Q: What does rev-vdW-DF2//r²SCAN+rVV10 give for a neutral C atom on Si's site in clean Si(001)-2×1, calculated in a cell of four dimers (1.18 nm² cell) (remark: r2SCAN+rVV10 missed its lab check)?
A: The segregation energy from the ninth atomic layer to the top atomic layer (negative if favourable) is -0.65 eV, the segregation energy from the ninth atomic layer to the second atomic layer (negative if favourable) is -0.14 eV, the segregation energy from the ninth atomic layer to the third atomic layer (between the dimer rows) (negative if favourable) is 0.42 eV, the segregation energy from the ninth atomic layer to the third atomic layer (under a dimer row) (negative if favourable) is -0.62 eV, the segregation energy from the ninth atomic layer to the fourth atomic layer (between the dimer rows) (negative if favourable) is 0.34 eV and the segregation energy from the ninth atomic layer to the fourth atomic layer (under a dimer row) (negative if favourable) is -0.59 eV.